Simulation summary

Ge1 La1 Ru1 (#129), geometry optimized at the r²SCAN level by PBEsol -> ρλ along the a axis at constant λ 17.8 ×10⁻¹⁶ Ω m², ρλ along the c axis at constant λ 13.2 ×10⁻¹⁶ Ω m², constant-mean-free-path ρλ (harmonic mean over the three principal axes) 15.9 ×10⁻¹⁶ Ω m²
Ga2 Ta3 (#127), geometry optimized at the r²SCAN level by r2SCAN -> ρλ along the a axis at constant λ 27.4 ×10⁻¹⁶ Ω m², ρλ along the c axis at constant λ 11.7 ×10⁻¹⁶ Ω m², constant-mean-free-path ρλ (harmonic mean over the three principal axes) 19.0 ×10⁻¹⁶ Ω m²
La2Te5 (Cmcm), r2SCAN structure, axes a < c < b by LAK (remark: without dispersion, so weakly bound layers or chains may lie too far apart) -> ρλ along the a axis at constant λ 16.7 ×10⁻¹⁶ Ω m², product of bulk resistivity and electron mean free path for current along b, with constant mean free path 214000 ×10⁻¹⁶ Ω m², ρλ along the c axis at constant λ 16.7 ×10⁻¹⁶ Ω m², constant-mean-free-path ρλ (harmonic mean over the three principal axes) 25.1 ×10⁻¹⁶ Ω m²
β-Ta2H, relaxed using the r2SCAN functional, a the shortest axis and c the longest by LAK -> ρλ along the a axis at constant λ 8.33 ×10⁻¹⁶ Ω m², product of bulk resistivity and electron mean free path for current along b, with constant mean free path 10.1 ×10⁻¹⁶ Ω m², ρλ along the c axis at constant λ 10.1 ×10⁻¹⁶ Ω m², constant-mean-free-path ρλ (harmonic mean over the three principal axes) 9.44 ×10⁻¹⁶ Ω m²